{"compound": "SiO2(101) (α-cristobalite, 4.9 single silanols/nm²)", "system": "band of the twist of CH2 bonded to C and N (mixed with the twist of CH2 bonded to two C; the lower in wavenumber of 2 such; one mode per cell) at the reacting site after the step O-H* + SiMe3(NC4H8) → O-SiMe2(NC4H8)* + CH4, simulation cell of 1.6 nm²", "method": "r²SCAN+rVV10", "remark": "such values missed their lab check in r2SCAN+rVV10; the product may have lower forms", "band position (harmonic approximation) [cm-1]": 1229}
{"compound": "pristine Rh(111)", "system": "band of the symmetric C-H stretch of CH3 bonded to Al and Rh (one mode per cell) at the reacting site after the step AlMe3 → AlMe2* + Me*, simulation cell of 1.0 nm²", "method": "PBEsol", "remark": "such values missed their lab check in r2SCAN+rVV10; the product may have lower forms", "band position (harmonic approximation) [cm-1]": 2845}
{"compound": "(001) face of silicon (2×1 structure, rest of the surface covered with H)", "system": "band of the symmetric Ge-H stretch of GeH3 bonded to Ge (one mode per cell) at the reacting site after the step Ge2H6(g) → Ge2H5* + H* (at the two atoms of one dimer (bare Ge and bare Ge)), simulation cell of 2.4 nm²", "method": "r²SCAN+rVV10", "remark": "the product may have lower forms", "band position (harmonic approximation) [cm-1]": 2126, "fundamental frequency in the Morse oscillator model [cm-1]": 2049, "harmonic vibrational frequency upon H-to-D isotopic substitution [cm-1]": 1507}
{"compound": "amorphous InGaZnO4 with a surface OH density of 6.9 nm⁻²", "system": "band of the Ga-O stretch of OH bonded to Ga (the lower in wavenumber of 2 such; one mode per cell) at the reacting site before the step O-H* + Si(OEt)4 → O-Si(OEt)3* + EtOH, simulation cell of 1.2 nm²", "method": "rev-vdW-DF2", "remark": "such values missed their lab check in r2SCAN+rVV10; one small patch, and a learned potential made the glass", "band position (harmonic approximation) [cm-1]": 589}